Within PBE0-D3(BJ)//ωB97X-D3(BJ), the gas-phase ion-pair dissociation e⁻ + BHCl2 → BCl2⁺ + H⁻ + e⁻ (remark: not checked against measurements) is found to have a thermodynamic energy threshold E_thr at 0 K of 11.13 eV.